Compound	Symmetry	Method	Bulk modulus [GPa]
cubic Al6Cu4P16S	#227	r2SCAN+rVV10	95